DFT results

MACE-MPA-0 (machine-learned potential) predicts that GaBAsSb (space group Pmm2, #25) (remark: doubtful: it relaxed to a cell whose proportions differ from the given one's by over 8%) has a bulk modulus K of 72 GPa. DFT (PBE) predicts that FeIr3 (space group Pm-3m, #221) (remark: not the ground state) has a bulk modulus K of 283 GPa. DFT (r2SCAN) gives La2Sb (space group I4/mmm, #139) a bulk modulus K of 54 GPa. DFT (PBE) gives RuRhAl2 (space group Fm-3m, #225) a bulk modulus K of 202 GPa. DFT (PBE) predicts that LaPdAl3 (space group I4mm, #107) has a bulk modulus K of 85 GPa. PBE+D3(BJ) predicts that barium chloride (space group P-3m1, #164) has a bulk modulus K of 15 GPa. When BaCl2 (Pnma) is measured, the bulk modulus is 47.2 GPa. PET-MAD-S 1.6 (machine-learned potential) gives La2NF2Br (space group P-6m2, #187) a bulk modulus K of 75 GPa. DFT (PBE) gives diindium pentatelluride (space group I4/m, #87) a bulk modulus K of 13 GPa. PET-MAD-S 1.6 (machine-learned potential) predicts that ordered Sn1.5Ge0.5C (space group P3m1, #156) has a bulk modulus K of 89 GPa. DFT (PBEsol) gives ordered InP0.5As0.5 (space group Pm, #6) a bulk modulus K of 60 GPa. DFT (r2SCAN) gives Ta4C3N (space group Pm-3m) a bulk modulus K of 344 GPa. PET-OMat-S (machine-learned potential) gives IrCoSi4 (space group P4/mmm, #123) a bulk modulus K of 168 GPa.